Computed values

Within r2SCAN, Sc2Se in P63/mmc is found to have a resistivity times mean free path, ρλ (along c) of 7.944 10⁻¹⁶ Ω m².

RhPtNiAl3 in P3m1, No. 156 ((0001)-plane biaxial strain: -1.5%) was studied in r2SCAN, where its resistivity times mean free path, ρλ (along c) equals 8.442 10⁻¹⁶ Ω m², its energy relative to the unstrained cell equals 7.239 meV/atom and its mean in-plane stress, positive in tension equals -5.948 GPa.

LuCuGa in P63/mmc, No. 194 was studied in r2SCAN, where its resistivity times mean free path, ρλ (along c) equals 6.848 10⁻¹⁶ Ω m².

Within PBEsol, Zr2AuZn in I4/mmm, No. 139 is found to have a resistivity times mean free path, ρλ (along c) of 11.89 10⁻¹⁶ Ω m², a Poisson's ratio (Hill average) of 0.357, a longitudinal speed of sound in a polycrystal of 4.201 km/s, a transverse speed of sound in a polycrystal of 1.979 km/s and an elastic Debye temperature of 251.6 K.

Within PBEsol, Hf2Se (dihafnium selenide) in P63/mmc, No. 194 is found to have a resistivity times mean free path, ρλ (along c) of 57.07 10⁻¹⁶ Ω m².

Within PBEsol, SnGePAs in R3m, No. 160 is found to have a resistivity times mean free path, ρλ (along c) of 44.62 10⁻¹⁶ Ω m².

Within PBEsol, LaGe2Al2 in I4/mmm, No. 139 is found to have a resistivity times mean free path, ρλ (along c) of 7.279 10⁻¹⁶ Ω m².

Within PBEsol, LaNi2As2 in P-3m1, No. 164 (at the lattice parameters of SrNi2As2) is found to have a resistivity times mean free path, ρλ (along c) of 15.32 10⁻¹⁶ Ω m².

CaIrB in P-6m2, No. 187 was studied in r2SCAN, where its resistivity times mean free path, ρλ (along c) equals 33.97 10⁻¹⁶ Ω m².

Within PBEsol, Cu2Ga2Sn in P-3m1 is found to have a resistivity times mean free path, ρλ (along c) of 7.419 10⁻¹⁶ Ω m².

Within r2SCAN, SrAg2Ge2 in I4/mmm, No. 139 is found to have a resistivity times mean free path, ρλ (along c) of 12.65 10⁻¹⁶ Ω m².

Ti5Mo in P-3m1 was studied in r2SCAN, where its resistivity times mean free path, ρλ (along c) equals 7.387 10⁻¹⁶ Ω m².

Within PBEsol, Ag2LaAs2 in P-3m1, No. 164 (at the lattice parameters of Mg2LaAs2) is found to have a resistivity times mean free path, ρλ (along c) of 15.69 10⁻¹⁶ Ω m².

Within PBEsol, ScCu2Si2 in I4/mmm, No. 139 is found to have a resistivity times mean free path, ρλ (along c) of 17.82 10⁻¹⁶ Ω m².

Within r2SCAN, Mg3AgCu2 in P-3m1 is found to have a resistivity times mean free path, ρλ (along c) of 8.853 10⁻¹⁶ Ω m².

MoNi2Cu in P4/mmm (on the lattice of MoPt2Cu) was studied in r2SCAN, where its resistivity times mean free path, ρλ (along c) equals 11.07 10⁻¹⁶ Ω m².

Pd2Au2Sn in I4/mmm, No. 139 (at the lattice parameters of Pd2Au2Al) was studied in PBEsol, where its resistivity times mean free path, ρλ (along c) equals 11.65 10⁻¹⁶ Ω m².

Zr3CuZn2 in P4mm was studied in r2SCAN, where its resistivity times mean free path, ρλ (along c) equals 28.33 10⁻¹⁶ Ω m².

Within r2SCAN, LaAg2Si2 in I4/mmm, No. 139 is found to have a resistivity times mean free path, ρλ (along c) of 19.51 10⁻¹⁶ Ω m².

NbB2 (niobium diboride) in I41/amd, No. 141 was studied in r2SCAN, where its resistivity times mean free path, ρλ (along c) equals 6.718 10⁻¹⁶ Ω m².

Within r2SCAN, SrPt2ZnMg in I-4m2 is found to have a resistivity times mean free path, ρλ (along c) of 11.80 10⁻¹⁶ Ω m².

Within r2SCAN, Y2LuGaN in P4/mmm, No. 123 is found to have a resistivity times mean free path, ρλ (along c) of 22.53 10⁻¹⁶ Ω m².

YCo3B2 in P6/mmm, No. 191 was studied in r2SCAN, where its resistivity times mean free path, ρλ (along c) equals 4.615 10⁻¹⁶ Ω m².

NbMoSi4 in P4/mmm, No. 123 was studied in r2SCAN, where its resistivity times mean free path, ρλ (along c) equals 55.81 10⁻¹⁶ Ω m².